Calculated properties

| Crystal | Symmetry | Case | Theory | Remark | ΔEf [eV] |
|---|---|---|---|---|---|
| Mn2Pd9Al | P4/mmm | neutral Pd vacancy (site 2 of 4), 48-atom cell, from the pure elements | r²SCAN | - | 1.52 |
| MgN8Sc6Sn | P-42m | neutral N vacancy (V_N) (next to 1 Mg and 3 Sc), 32 atoms per supercell, pure elements as reference | r2SCAN+rVV10 | doubtful: it includes the strain energy of another functional's geometry | 4.33 |
| Cu4PdY5 | P4/mmm | neutral Pd vacancy (V_Pd), 40 atoms per supercell, pure elements as reference | DFT-LDA | doubtful: it includes the strain energy of another functional's geometry | 2.45 |
| NaBe4As3 | R-3m | neutral As vacancy (8-fold site), 32-atom cell, from the pure elements | rSCAN | doubtful: it includes the strain energy of another functional's geometry | 2.93 |